When a neutral Ca vacancy in Ca2Rh3As (space group R-3m) (24-atom cell, from the pure elements) is calculated with SevenNet-0 (machine-learned potential), the energy of formation is 2.38 eV.
When a neutral Ga-on-Sn antisite in Ga6AlSn (space group P4/mmm) (32-atom cell, from the pure elements) is calculated with DFT-LDA, the energy of formation is -0.16 eV.
When a (001)-oriented film of ZrS2 (about 13 Å thick) is calculated with r²SCAN, the IP is 6.05 eV.
We ran PBEsol+D3 on a 2D slab of Te2SeO7 (space group Pmn21) (2 layers) and found that its EA is 4.63 eV.
When the (11-20) surface of Mg4Ag3Ge (space group R-3m) (4.7 Å film) is calculated with HSE, the work function Φ is 3.89 eV.
When AgAlS2(010) (space group Pna21) (7.9 Å film) is calculated with HSE, the calculated smallest valence-to-conduction band gap at the same k-point is 3.294 eV. When bulk AgAlS2 (chalcopyrite, I-42d) is measured, the band gap is 3.13 eV.
We ran HSE on MgAu5As (space group P4/mmm) and found that its DOS near E_F (about ±0.4 eV) is 0.327 states/eV per atom.
When Sc3Al2As3Se3 (space group Pmm2) is calculated with r²SCAN (remark: doubtful), the hole eff. mass (directional harmonic avg.) is 1.258 m_e.
We ran GGA-PBEsol on a substitutional Ge impurity (Ge_Ir) in Ir (1 in 27) and found that its DOS near E_F (about ±0.4 eV) is 0.913 states/eV per atom.
When Ti incorporated on the Ga sublattice (Ti_Ga) in NiGa2O4 (space group I41/amd) (1 in 8) is calculated with GGA-PBEsol, the energy of substitution is -3.04 eV.
When Mg6ZnAl (space group C2/m) is calculated with SCAN, the DOS near E_F (about ±0.4 eV) is 0.364 states/eV per atom.
We ran GGA-PBEsol on Ti5Pd (space group P4/mmm) and found that its second-order elastic constant C33 is 157.4 GPa, its second-order elastic constant C44 is 72.35 GPa, its Poisson's ratio (Hill) is 0.341, its v_L (polycrystal) is 5.703 km/s, its transverse acoustic velocity v_T in polycrystalline form is 2.803 km/s and its Debye temperature from elastic constants is 370.7 K.